Calculated properties

Task: estimate the r2SCAN meta-GGA result for InHgMg2 (space group I4/mmm) (spin-restricted).
Answer: formation enthalpy -0.16 eV atom⁻¹

Task: estimate the r2SCAN meta-GGA result for TcRe4 (space group R-3m).
Answer: formation enthalpy 0.04 eV atom⁻¹